Q: What does r2SCAN+rVV10 give for the (110) face of strontium tin phosphide Sr5Sn2P6 (Pbam) (top layer Sr, then P, Sr and SnP2)?
A: The work function is 2.09 eV.

Task: estimate the r²SCAN result for the (011) surface of Hf3Mn2Ga6 (Pmmn) (ending in Ga over Ga and Hf).
Answer: work function 4.48 eV

Task: estimate the r²SCAN result for the (011) face of silver manganese tin sulfide AgMnSnS4 (Imma) (top layer Sn, then Ag).
Answer: work function 4.43 eV

Task: estimate the r²SCAN result for the (2-1-19) surface of CuAsO3 (R-3) (ending in CuAsO2 (out of Cu2As2O5) over O).
Answer: work function 5.68 eV

Task: estimate the r²SCAN result for the (0001) surface of SrYPd4In2 (P-6m2) (ending in Pd over In).
Answer: work function 4.25 eV

Q: What does r²SCAN give for the (111) surface of Ti2NiIr (Fm-3m) (ending in Ni over Ti)?
A: The work function is 3.86 eV.

Q: What does r²SCAN give for the (100) face of yttrium cobalt carbide YCoC2 (Amm2) (top layer a half-occupied layer of Y, then CoC2)?
A: The work function is 2.28 eV.

Q: What does r²SCAN give for the (132) face of copper tin oxide Cu2SnO3 (Imm2) (top layer O (out of SnO2), then Cu)?
A: The work function is 5.73 eV.

Task: estimate the r²SCAN result for the (101) face of intermetallic Ho2Au2Sn (P42/mnm) (top layer HoAu, then Sn).
Answer: work function 3.66 eV

Q: What does r²SCAN give for the (100) face of V4SiC2 (Cmcm) (top layer V4SiC2, then V4SiC2)?
A: The work function is 3.95 eV.

Task: estimate the r²SCAN result for the (100) face of intermetallic Sc2Zn5In (Amm2) (top layer ScZn2In, then ScZn3).
Answer: work function 3.84 eV

Q: What does r2SCAN+rVV10 give for the (010) face of calcium gallium antimonide Ca5Ga2Sb6 (Pbam) (top layer Sb, then Sb and Ca)?
A: The work function is 3.97 eV.